Calculated properties

PrZn₃P₃ (P6₃/mmc), holes
functional: DFT-HSE06
S (600 K, doping 1e+18 cm⁻³): 228 μV K⁻¹
S (600 K, doping 1e+19 cm⁻³): 328 μV K⁻¹
S (600 K, doping 1e+20 cm⁻³): 153 μV K⁻¹
S (600 K, doping 1e+21 cm⁻³): 62 μV K⁻¹

Ba₃(AsO₄)₂ (R-3m)
functional: DFT-r2SCAN
axial thermal expansivity (1/a)(da/dT) at 300 K: 19.1 ppm/°C
α_b (300 K): 19.1 ppm/°C
linear thermal expansion coefficient along the c axis at 300 K: 7.3 ppm/°C

Sc5Cu2Bi (I4/mcm)
functional: DFT-r2SCAN
interstitial electron count per f.u.: 0.17

ScNb2Co9 (R-3m)
functional: r2SCAN+SOC
orbital magnetic moment of scandium with spins along c: -0.044 Bohr magnetons
orbital magnetic moment of niobium with spins along c: 0.010 Bohr magnetons
local orbital moment on Sc for spin quantisation along the a axis: -0.021 Bohr magnetons
local orbital moment on Nb for spin quantisation along the a axis: 0.007 Bohr magnetons